Computed values

Ga5AsSb4 (space group Cm)
functional: LAK
formation energy: -0.32 eV atom⁻¹

Ti4CdAlC2 (space group P-6m2), neutral Cd vacancy, 32-atom cell
functional: DFT-PBEsol
electronic density of states near the Fermi level (within about 0.4 eV): 0.560 states/eV per atom

RuHf, (110) thin film, thickness of about 9 Å, with substitution of the outermost Hf by Al
functional: PBE+SOC
work function Φ: 4.36 eV

InGaAl2O6 (space group R3), Sn substituting for Ga, 1 in 4
functional: DFT-r2SCAN
remark: doubtful
cell spin magnetic moment: 0.481 μ_B
highest spin moment of any atom: 0.150 μ_B